First-principles data

- CrIr (P-6m2), (11-20) surface, 6.6 Å film: TM electronic DOS in a window of about ±0.2 eV centered on the Fermi energy 1.090 states/eV per atom
- Sc3NiZn2 (P4/mmm), (110) surface, 4.6 Å film: BEEF-vdW electronic DOS in a window of about ±0.2 eV centered on the Fermi energy 1.343 states/eV per atom